Computed values

With hybrid DFT (HSE06), we obtain for H at an interstitial site in amorphous InGaZnO4 formed by cooling at 3 K/ps (n = 32 electron-trap sites, EF = E_CBM) (remark: a learned potential made the glass) a sites stable in the +1 charge state, as a share of all sites of 100 %.

With DD-PBE0, we obtain for an O vacancy holding one H in amorphous In-Ga-Zn oxide (In:Ga:Zn = 4:1:1) (17 sampled sites that can trap electrons, Fermi level at the conduction band minimum) (remark: a learned potential made the glass; not checked against measurements) a sites stable in the +1 charge state, as a share of all sites of 100 %.